DFT results

[r2SCAN+U shifted to the HSE06 gap] LiMn2O2(PO4)2 (P1): n (λ = 589 nm, E at 17° to a) = 2.12, refractive index at 589 nm nearly normal to the ac plane = 2.16, index of refraction at 589 nm for light polarized 3° from the c-axis = 2.62
[r2SCAN+rVV10 shifted to the HSE06 gap] WO8P2 (Pnma, orthorhombic): a-axis refractive index at 589 nm = 1.90, n (E ∥ b, λ = 589 nm) = 1.90, n_c(589 nm) = 1.83
[r2SCAN+rVV10 shifted to the HSE06 gap] Ag5NaCl12 (P-1, triclinic): n (λ = 589 nm, E at 56° to a) = 2.00, n(589 nm) nearly ⊥ ab = 2.33, refractive index at 589 nm in a direction 33° from the b axis = 2.86
[r2SCAN+U shifted to the HSE06 gap] RaCo2(PO4)2·H2O (C2, monoclinic): index of refraction at 589 nm for light polarized 45° from the c-axis = 1.69, n (E ∥ b, λ = 589 nm) = 1.70, n (λ = 589 nm, E at 43° to a) = 1.71
[r2SCAN shifted to the HSE06 gap] Cu2FeSiSe4 (I-42m): refractive index at 589 nm (E ⊥ c) = 3.08, n_c(589 nm) = 3.17
[r2SCAN shifted to the HSE06 gap] BiNbO4 (Pnna): a-axis refractive index at 589 nm = 2.33, n (E ∥ b, λ = 589 nm) = 2.38, n_c(589 nm) = 2.36
[r2SCAN+U shifted to the HSE06 gap] MoFeMg2O6 (P1, triclinic): refractive index at 589 nm in a direction 46° from the b axis = 1.80, index of refraction at 589 nm for light polarized 42° from the c-axis = 2.18, n (λ = 589 nm, E at 40° to a) = 2.43
[r2SCAN shifted to the HSE06 gap] BaHf(AsO4)2 (P-3): refractive index at 589 nm (E ⊥ c) = 1.76, n_c(589 nm) = 1.78
[r2SCAN shifted to the HSE06 gap] OsLiNaCl6 (P-31c, trigonal): refractive index at 589 nm (E ⊥ c) = 2.11, n_c(589 nm) = 2.00
[r2SCAN+rVV10 shifted to the HSE06 gap] RaSbO2At (Cmcm): a-axis refractive index at 589 nm = 2.20, n (E ∥ b, λ = 589 nm) = 2.17, n_c(589 nm) = 2.25
[r2SCAN+rVV10 shifted to the HSE06 gap] C2H5N5 (P3_1, trigonal): refractive index at 589 nm (E ⊥ c) = 1.67, n_c(589 nm) = 1.79
[r2SCAN+U+rVV10 shifted to the HSE06 gap] Co2SbBr8 (C2/m, monoclinic): index of refraction at 589 nm for light polarized 15° from the c-axis = 1.71, n (E ∥ b, λ = 589 nm) = 1.88, n (λ = 589 nm, E at 16° to a) = 2.36
[r2SCAN+rVV10 shifted to the HSE06 gap] Fr5HCl4 (Immm): a-axis refractive index at 589 nm = 1.67, n (E ∥ b, λ = 589 nm) = 1.68, n_c(589 nm) = 1.67
[r2SCAN+rVV10 shifted to the HSE06 gap] Pb3Se2I2 (C2/m): index of refraction at 589 nm for light polarized 26° from the c-axis = 3.33, n (λ = 589 nm, E at 17° to a) = 3.70, n (E ∥ b, λ = 589 nm) = 3.92
[r2SCAN+rVV10 shifted to the HSE06 gap] C15H19CoO (P-1, triclinic): refractive index at 589 nm in a direction 32° from the b axis = 1.73, index of refraction at 589 nm for light polarized 28° from the c-axis = 1.79, n (λ = 589 nm, E at 16° to a) = 1.98
[r2SCAN shifted to the HSE06 gap] SnCs2As2O6 (P-3m1, trigonal): refractive index at 589 nm (E ⊥ c) = 1.90, n_c(589 nm) = 1.84
[r2SCAN+rVV10 shifted to the HSE06 gap] GaSe (C2/m): n (E ∥ b, λ = 589 nm) = 2.88, n_c(589 nm) = 2.92, refractive index at 589 nm normal to the bc plane = 3.01; vs lab value: GaSe (phase not stated): refractive index = 2.814 (at 3390 nm, in the basal plane), refractive index = 2.54 (single crystal, at 1152.3 nm, along c)
[r2SCAN+rVV10 shifted to the HSE06 gap] C12H14N2O (P2_1, monoclinic): index of refraction at 589 nm for light polarized 34° from the c-axis = 1.64, n (E ∥ b, λ = 589 nm) = 1.77, n (λ = 589 nm, E at 34° to a) = 1.78
[r2SCAN shifted to the HSE06 gap] GeSiS4 (I-4, tetragonal): refractive index at 589 nm (E ⊥ c) = 2.42, n_c(589 nm) = 2.35
[r2SCAN+rVV10 shifted to the HSE06 gap] Bi2InRb3 (Ibam, orthorhombic): a-axis refractive index at 589 nm = 2.88, n (E ∥ b, λ = 589 nm) = 2.93, n_c(589 nm) = 3.56
[r2SCAN+rVV10 shifted to the HSE06 gap] ZnCs2Te2 (Ibam, orthorhombic): a-axis refractive index at 589 nm = 2.28, n (E ∥ b, λ = 589 nm) = 2.30, n_c(589 nm) = 2.42
[r2SCAN shifted to the HSE06 gap] PdBiSbO6 (P312, trigonal): refractive index at 589 nm (E ⊥ c) = 2.81, n_c(589 nm) = 2.75
[r2SCAN+U shifted to the HSE06 gap] Cd2Ga3CrO8 (R-3m): refractive index at 589 nm (E ⊥ c) = 2.00, n_c(589 nm) = 2.04
[r2SCAN+rVV10 shifted to the HSE06 gap] ZrTl3Sb3S8 (R-3m, rhombohedral): refractive index at 589 nm (E ⊥ c) = 5.25, n_c(589 nm) = 4.10
[r2SCAN+rVV10 shifted to the HSE06 gap] C12H16Cl4CuN2 (C2/c, monoclinic): index of refraction at 589 nm for light polarized 14° from the c-axis = 1.62, n (E ∥ b, λ = 589 nm) = 1.77, n (λ = 589 nm, E at 49° to a) = 1.84
[r2SCAN+rVV10 shifted to the HSE06 gap] Bi3DyCa3 (Cc, monoclinic): index of refraction at 589 nm for light polarized 49° from the c-axis = 4.00, n (E ∥ b, λ = 589 nm) = 4.12, n (λ = 589 nm, E at 14° to a) = 4.17
[r2SCAN shifted to the HSE06 gap] InMnLa3S7 (P6_3, hexagonal): refractive index at 589 nm (E ⊥ c) = 2.59, n_c(589 nm) = 2.62
[r2SCAN shifted to the HSE06 gap] NbCuF6 (R-3, rhombohedral): refractive index at 589 nm (E ⊥ c) = 3.32, n_c(589 nm) = 4.93
[r2SCAN shifted to the HSE06 gap] RhSc3Na3O8 (R-3m, rhombohedral): refractive index at 589 nm (E ⊥ c) = 1.92, n_c(589 nm) = 1.89
[r2SCAN shifted to the HSE06 gap] IrAuSe4 (P2/m, monoclinic): refractive index (589 nm, nearly ⊥ bc plane) = 3.83, index of refraction at 589 nm for light polarized 5° from the c-axis = 4.95, n (E ∥ b, λ = 589 nm) = 5.28
[r2SCAN+rVV10 shifted to the HSE06 gap] C16H28N2O5 (P1, triclinic): refractive index at 589 nm in a direction 32° from the b axis = 1.59, n (λ = 589 nm, E at 41° to a) = 1.60, index of refraction at 589 nm for light polarized 34° from the c-axis = 1.68
[r2SCAN shifted to the HSE06 gap] TiTlNaO3 (C2/c, monoclinic): a-axis refractive index at 589 nm = 2.18, n (E ∥ b, λ = 589 nm) = 2.26, RI (λ = 589 nm, ⊥ ab plane) = 2.30